A-La2O3, +1% uniaxial strain along [1-100] by HSE06 → calculated Eg 5.22 eV [experimental value: unstrained La2O3 (P-3m1): band gap = 5.7 eV]
Na2Li2SnO4 [C2/m], +3% uniaxial strain along [100] by CAM-B3LYP → calculated Eg 6.77 eV